## RuCuAl2 (Amm2), -2% biaxial strain in the (001) plane
PBEsol results
DOS near E_F (about ±0.4 eV): 0.336 states/eV per atom
E_strain: 7.376 meV/atom
average in-plane normal stress (+ tensile, − compressive): -4.359 GPa

## Ba3HfNb2O9 (P4/mmm)
r2SCAN results
DOS near E_F (about ±0.4 eV): 0.175 states/eV per atom

## Ta2SSe3 (Cm)
TPSS results
remark: doubtful: the average over energy may be far from the value at the Fermi level itself, and can even change the other way
DOS near E_F (about ±0.4 eV): 0.611 states/eV per atom

## Cr3MoO12 (Pmm2)
r2SCAN results
DOS near E_F (about ±0.4 eV): 0.176 states/eV per atom

## NiFe (Imma)
LDA results
DOS near E_F (about ±0.4 eV): 1.183 states/eV per atom
degree of spin polarisation around E_F: -21.58 %
largest local magnetic moment (spin contribution): 2.461 μB
expt.: Fe0.5Ni0.5 (alloy, Fm-3m): ordered moment = 2.54 μB (single crystal, for Fe, 300 K, disordered, neutron scattering)

## TaCo3 (R-3m), +2.4% biaxial strain in the (0001) plane
PBEsol results
DOS near E_F (about ±0.4 eV): 1.143 states/eV per atom
E_strain: 21.05 meV/atom
average in-plane normal stress (+ tensile, − compressive): 11.63 GPa

## PbGe5C2 (P3m1), at a pressure of 0.5 GPa
GFN1-xTB (tight binding) results
DOS near E_F (about ±0.4 eV): 0.176 states/eV per atom

## ZrTiGe2 (Pmma)
PBE results
DOS near E_F (about ±0.4 eV): 0.564 states/eV per atom

## Fe3NiB2 (Cmcm), (001)-plane biaxial strain: +1%
LDA results
DOS near E_F (about ±0.4 eV): 0.711 states/eV per atom
degree of spin polarisation around E_F: -23.35 %
largest local magnetic moment (spin contribution): 2.232 μB

## W3Mo5N8 (Cm)
r2SCAN results
DOS near E_F (about ±0.4 eV): 0.376 states/eV per atom

## TaNbW2 (P2/m)
PBEsol results
DOS near E_F (about ±0.4 eV): 0.690 states/eV per atom

## Ag3Cu3Sn2 (Amm2), +1% axial strain along [010] at fixed cross-section
PBE results
DOS near E_F (about ±0.4 eV): 0.267 states/eV per atom
E_strain: 0.478 meV/atom
uniaxial stress σ (positive in tension): 1.054 GPa

## RbTe2Se6 (R-3m)
LDA results
DOS near E_F (about ±0.4 eV): 0.549 states/eV per atom

## Zr4Co7Ge6 (Im-3m)
LAK results
DOS near E_F (about ±0.4 eV): 0.407 states/eV per atom

## Th5Sb3 (P6_3/mcm)
AM05 results
DOS near E_F (about ±0.4 eV): 1.115 states/eV per atom

## WIr3O8 (C2/m), +1.5% biaxial strain in the (100) plane
PBE results
DOS near E_F (about ±0.4 eV): 0.421 states/eV per atom

## MoB2 (P63/mmc), at 8 GPa
rev-vdW-DF2 results
DOS near E_F (about ±0.4 eV): 0.274 states/eV per atom

## Hf2Ti5N7 (C2/m), C2/m atomic arrangement with 52% mixed pairs
LDA (VWN) results
DOS near E_F (about ±0.4 eV): 0.420 states/eV per atom

## Mn3NiN (P-4m2)
PBEsol results
DOS near E_F (about ±0.4 eV): 0.848 states/eV per atom
largest local magnetic moment (spin contribution): 2.804 μB

## Mg6CdFeO8 (P4/mmm), +1% biaxial strain in (001), no Poisson relaxation
PBE results
remark: doubtful
DOS near E_F (about ±0.4 eV): 0.168 states/eV per atom
degree of spin polarisation around E_F: -91.08 %

## Co4GaGe3 (Pmc2_1)
LDA results
DOS near E_F (about ±0.4 eV): 0.841 states/eV per atom

## SbBN2 (Amm2)
LDA results
DOS near E_F (about ±0.4 eV): 0.398 states/eV per atom

## TaWSe4 (P-3m1), (0001)-plane biaxial strain: -0.5%
r2SCAN+rVV10 results
DOS near E_F (about ±0.4 eV): 0.337 states/eV per atom

## Au2In6Bi (P-3m1)
PBE+D3(BJ) results
DOS near E_F (about ±0.4 eV): 0.380 states/eV per atom